Simulation summary

| compound | space group | system | method | remark | result |
|---|---|---|---|---|---|
| Ru(0001)-(2×2) with 0.25 ML of O in hcp sites | - | C atom (bonded to H, C and N; C-C 1.36 Å, C-N 1.37 Å) of intact adsorbed imidazole, coverage 0.99 per nm² | RPBE ΔSCF on r2SCAN+rVV10 geometries | not checked against measurements; the hole is probably overscreened in this small cell | core-level C 1s binding-energy shift (relative to C bonded to H, C and N in gaseous imidazole, 1.37 and 1.37 Å from its heavy neighbours, after adding the adsorbate-free surface's work function) -0.36 eV |
| clean Mo(110) surface | - | C atom (in C3H9Si; bonded to 3 H and Si) of the adsorbed product of the step SiMe3(NMe2) → SiMe3* + NMe2*, coverage 0.89 per nm² | r2SCAN ΔSCF on r2SCAN+rVV10 geometries | not checked against measurements; the product may have lower forms | core-level C 1s binding-energy shift (relative to C bonded to 3 H and Si in gaseous SiMe3(NMe2), after adding the adsorbate-free surface's work function) -1.11 eV; initial-state part of the C 1s shift (relative to C bonded to 3 H and Si in gaseous SiMe3(NMe2), after adding the adsorbate-free surface's work function) 1.21 eV; final-state (screening) part of the C 1s shift (relative to C bonded to 3 H and Si in gaseous SiMe3(NMe2), after adding the adsorbate-free surface's work function) -2.32 eV |
| clean Pt(111) surface | - | C atom (in C3H9Si; bonded to 3 H and Si; one of 3 alike) of reacted SiMe3Cl (split into C3H9Si (on Pt) and Cl (on Pt)), coverage 0.94 per nm² | PBEsol ΔSCF on r2SCAN+rVV10 geometries | not checked against measurements; other products may be lower | core-level C 1s binding-energy shift (relative to C bonded to 3 H and Si in gaseous SiMe3Cl, after adding the adsorbate-free surface's work function) -1.43 eV |
| α-cristobalite SiO2(101) slab with single (Q3) silanols at a coverage of 4.9 nm⁻² | - | C atom (in C4H9AlO; bonded to 3 H and C; one of 2 alike) of the adsorbed product of the step O-AlMe(OiPr)* + H → O-AlMe(OCMe2)* + H2 (earlier: AlMe2(OiPr) monomer binds at O-H and loses Me as CH4), coverage 0.61 per nm² | PBEsol ΔSCF on r2SCAN+rVV10 geometries | not checked against measurements; the product may have lower forms | core-level C 1s binding-energy shift (relative to C bonded to 3 H and C in gaseous AlMe2(OiPr)) -0.38 eV |
| bare, unpassivated (001) surface of the C54 polymorph of TiSi2 | - | C atom (in C2H6N; bonded to 3 H and N; one of 2 alike) of reacted Ta(NMe2)5 (split into C8H24N4Ta (on Si and Ti) and C2H6N (on Ti)), coverage 0.64 per nm² | PBEsol ΔSCF on r2SCAN+rVV10 geometries | not checked against measurements; the thin slab distorts; the surface is metastable, as it has a lower form; other products may be lower | core-level C 1s binding-energy shift (relative to C bonded to 3 H and N in gaseous Ta(NMe2)5, after adding the adsorbate-free surface's work function) -1.25 eV |
| 4H-SiC | P63mc | vacancy of C next to a vacancy of Si, 4H polytype, charge -2, on the Si site with 4 C at 1.88 to 1.89 Å and the C site with 4 Si at 1.88 to 1.90 Å, atom: C with 3 Si at 1.77 to 1.79 Å, 2.1 Å from the defect | PBEsol ΔSCF on r2SCAN geometries | such values missed their lab check | core-level C 1s binding-energy shift (relative to the same site in the perfect crystal) -2.46 eV; core-level C 1s binding-energy shift (relative to the mean over C's sites in the perfect crystal) -2.49 eV |
| H-terminated Si0.5Ge0.5(100)-(2×1) (one H per dimer atom) | - | C atom (in C2H5O; bonded to 3 H and C) of reacted MeCHO (turned into C2H5O (with H from the slab, on Si)), coverage 0.82 per nm² | r2SCAN ΔSCF on r2SCAN+rVV10 geometries | not checked against measurements; one random arrangement of the alloy; other products may be lower | core-level C 1s binding-energy shift (relative to C bonded to 3 H and C in gaseous MeCHO) -1.83 eV; initial-state part of the C 1s shift (relative to C bonded to 3 H and C in gaseous MeCHO) -0.39 eV; final-state (screening) part of the C 1s shift (relative to C bonded to 3 H and C in gaseous MeCHO) -1.44 eV |
| bare Ir(111) | - | C atom (bonded to 3 H and Si; one of 3 alike) of intact adsorbed SiMe3Cl, coverage 0.98 per nm² | r2SCAN ΔSCF on r2SCAN+rVV10 geometries | not checked against measurements; at best metastable, as a reacted form is lower | core-level C 1s binding-energy shift (relative to C bonded to 3 H and Si in gaseous SiMe3Cl, after adding the adsorbate-free surface's work function) -0.70 eV; initial-state part of the C 1s shift (relative to C bonded to 3 H and Si in gaseous SiMe3Cl, after adding the adsorbate-free surface's work function) 1.15 eV; final-state (screening) part of the C 1s shift (relative to C bonded to 3 H and Si in gaseous SiMe3Cl, after adding the adsorbate-free surface's work function) -1.85 eV |
| a-Si3N4 surface at coverages of 4.3 nm⁻² for NH2 and 4.3 nm⁻² for NH | - | C atom (bonded to 3 H and N; C-N 1.46 Å) of intact adsorbed Zr(NMe2)4, coverage 0.86 per nm² | r2SCAN ΔSCF on r2SCAN+rVV10 geometries | not checked against measurements; one small patch, and a learned potential made the glass; the surface is metastable, as it has a lower form; partly dissociated, with a bond stretched by over 18%; a bond of the surface opens | core-level C 1s binding-energy shift (relative to C bonded to 3 H and N in gaseous Zr(NMe2)4) -1.86 eV; initial-state part of the C 1s shift (relative to C bonded to 3 H and N in gaseous Zr(NMe2)4) -0.70 eV; final-state (screening) part of the C 1s shift (relative to C bonded to 3 H and N in gaseous Zr(NMe2)4) -1.16 eV |
| pristine RuAl(110) | - | C atom (in CH3; bonded to 3 H, and to Al and 2 Ru of the surface; one of 2 alike) of reacted InMe3 (split into CH3In (on Al and Ru) and 2 × CH3 (on Al and Ru)), coverage 1.00 per nm² | PBEsol ΔSCF on r2SCAN+rVV10 geometries | not checked against measurements; other products may be lower | core-level C 1s binding-energy shift (relative to C bonded to 3 H and In in gaseous InMe3, after adding the adsorbate-free surface's work function) -0.35 eV |
| hydroxylated m-ZrO2(-111) slab with 4.5 bridge-bonded OH per nm² of surface | - | C atom (bonded to 3 H and Si; one of 3 alike) of intact adsorbed SiMe3(NMe2), coverage 0.75 per nm² | r2SCAN ΔSCF on r2SCAN+rVV10 geometries | not checked against measurements; a bond of the surface opens | core-level C 1s binding-energy shift (relative to C bonded to 3 H and Si in gaseous SiMe3(NMe2)) -0.51 eV; initial-state part of the C 1s shift (relative to C bonded to 3 H and Si in gaseous SiMe3(NMe2)) 0.60 eV; final-state (screening) part of the C 1s shift (relative to C bonded to 3 H and Si in gaseous SiMe3(NMe2)) -1.11 eV |
| pristine MgO(100) | - | C atom (in C3H9Si; bonded to 3 H and Si; one of 3 alike) of reacted SiMe3Cl (split into C3H9Si (on O) and Cl (on Mg)), coverage 0.71 per nm² | HSE06 ΔSCF on r2SCAN+rVV10 geometries | not checked against measurements; other products may be lower | core-level C 1s binding-energy shift (relative to C bonded to 3 H and Si in gaseous SiMe3Cl) -1.49 eV |
| hydroxylated (111)-oriented slab of bixbyite Y2O3 with 3.1 bridged OH groups per nm² | - | C atom (in C3H9Si; bonded to 3 H and Si; one of 3 alike) of the adsorbed product of the step O-H* + SiMe3(NMe2) → O-SiMe3* + HNMe2, coverage 0.52 per nm² | r2SCAN ΔSCF on r2SCAN+rVV10 geometries | not checked against measurements; the product may have lower forms | core-level C 1s binding-energy shift (relative to C bonded to 3 H and Si in gaseous SiMe3(NMe2)) -0.90 eV; initial-state part of the C 1s shift (relative to C bonded to 3 H and Si in gaseous SiMe3(NMe2)) -0.09 eV; final-state (screening) part of the C 1s shift (relative to C bonded to 3 H and Si in gaseous SiMe3(NMe2)) -0.81 eV |
| amorphous HfO2 with 6.7 OH per nm² | - | C atom (bonded to 3 H and C) of intact adsorbed BuSH, coverage 0.84 per nm² | HSE06 ΔSCF on r2SCAN+rVV10 geometries | not checked against measurements; one small patch, and a learned potential made the glass | core-level C 1s binding-energy shift (relative to C bonded to 3 H and C in gaseous BuSH) -0.97 eV |
| α-Al2O3 | R-3c | C–H complex (C_O–H_i), charge +3, atom: C with 1 H at 1.06 Å, 2 O at 1.47 to 1.51 Å and 2 Al at 2.14 to 2.25 Å, part of the defect | PBEsol ΔSCF on r2SCAN geometries | such values missed their lab check; less sure, as charge may have moved towards the hole | core-level C 1s binding-energy shift (relative to C on Al's site at charge +1) -2.89 eV |
| clean Cu(111) surface | - | C atom (bonded to O and 2 C, and to Cu of the surface; C-O 1.44 Å, C-C 1.47 to 1.52 Å, C-surface Cu 2.05 Å) of intact adsorbed hexafluoroacetylacetone (enol), coverage 1.14 per nm² | RPBE ΔSCF on r2SCAN+rVV10 geometries | not checked against measurements | core-level C 1s binding-energy shift (relative to C bonded to O and 2 C in gaseous Hhfac, 1.31, 1.36 and 1.52 Å from its heavy neighbours, after adding the adsorbate-free surface's work function) -4.05 eV |
| clean Al(111) surface | - | C atom (bonded to 3 H and Al; one of 2 alike) of intact adsorbed AlMe2Cl, coverage 0.91 per nm² | RPBE ΔSCF on r2SCAN+rVV10 geometries | not checked against measurements | core-level C 1s binding-energy shift (relative to C bonded to 3 H and Al in gaseous AlMe2Cl, after adding the adsorbate-free surface's work function) -2.55 eV |
| p(2×2) asymmetric-dimer reconstruction of clean Si(100) | - | C atom (bonded to 2 O and C, and to Si of the surface) of intact adsorbed EtCOOH, coverage 0.85 per nm² | PBEsol ΔSCF on r2SCAN+rVV10 geometries | not checked against measurements | core-level C 1s binding-energy shift (relative to C bonded to 2 O and C in gaseous EtCOOH) -3.22 eV |
| hydroxylated anatase TiO2(001), with 4.7 terminal OH per nm² | - | C atom (bonded to 3 H and C; 2.1 Å above the adsorbate-free surface's top heavy atom) of intact adsorbed iPrOH, coverage 0.78 per nm² | HSE06 ΔSCF on r2SCAN+rVV10 geometries | not checked against measurements; the real surface's full reconstruction is left out | core-level C 1s binding-energy shift (relative to C bonded to 3 H and C in gaseous iPrOH) -0.01 eV |
| clean W(110) surface | - | C atom (in C6H5S; bonded to H and 2 C, and to W of the surface; C-C 1.44 Å, C-surface W 2.53 Å; one of 2 alike) of reacted PhSH (split into C6H5S (on W) and H (on W)), coverage 0.88 per nm² | PBEsol ΔSCF on r2SCAN+rVV10 geometries | not checked against measurements; other products may be lower | core-level C 1s binding-energy shift (relative to C bonded to H and 2 C in gaseous PhSH, 1.39 and 1.40 Å from its heavy neighbours, after adding the adsorbate-free surface's work function) -0.58 eV |
| clean Rh(111) surface | - | C atom (bonded to 3 F and C; C-F 1.34 to 1.35 Å, C-C 1.51 Å) of intact adsorbed hexafluoroacetylacetone (enol), coverage 1.01 per nm² | PBEsol ΔSCF on r2SCAN+rVV10 geometries | not checked against measurements | core-level C 1s binding-energy shift (relative to C bonded to 3 F and C in gaseous Hhfac, 1.34, 1.34, 1.34 and 1.52 Å from its heavy neighbours, after adding the adsorbate-free surface's work function) -2.28 eV |
| pristine NiAl(110) | - | C atom (bonded to 2 H, O and C) of intact adsorbed EtOH, coverage 1.08 per nm² | RPBE ΔSCF on r2SCAN+rVV10 geometries | not checked against measurements; the hole is probably overscreened in this small cell | core-level C 1s binding-energy shift (relative to C bonded to 2 H, O and C in gaseous EtOH, after adding the adsorbate-free surface's work function) -0.71 eV |